Simulation summary

orthorhombic Cd₄TeS₃ [Pmn2₁] by r²SCAN+rVV10 → formation energy from the elements -0.7 eV per atom
orthorhombic magnesium chromium nitride Mg₂CrN₃ [Cmc2₁] by r²SCAN+rVV10 → formation energy from the elements -0.9 eV per atom
Fe2(C2O4)(HPO4)2·2H2O [P-1] by r²SCAN+rVV10 → formation energy from the elements -1.6 eV per atom
triclinic mercury cadmium iron telluride Hg₃Cd₈FeTe₁₂ [P1] by r²SCAN+rVV10 → formation energy from the elements -0.4 eV per atom
monoclinic Fe₂CoAl₄ intermetallic [C2/m] by r2SCAN → formation energy from the elements -0.2 eV per atom
alumotantite (AlTaO₄) by HSE06 → formation energy from the elements -3.0 eV per atom
rhombohedral Ti₁₂Ga₈PN₃ [R32], non-spin-polarized by r2SCAN → formation energy from the elements -0.9 eV per atom
double perovskite NaLa₂TaO₆ by r2SCAN → formation energy from the elements -3.4 eV per atom